Calculated properties

At the r2SCAN+rVV10 level, the (101) surface of Sr4Bi2O in I4mm shows an E_surf of 0.78 J/m2. At the r²SCAN level, tetragonal TiGe2O6(101) surface in P4_2/mnm shows an E_surf of 1.03 J/m2. At the r2SCAN+rVV10 level, hexagonal SrZnOSe(11-20) surface in P6_3mc shows an E_surf of 0.79 J/m2. According to r2SCAN+rVV10, hexagonal K6PbSe4(21-30) surface in P6_3mc has an E_surf of 0.32 J/m2.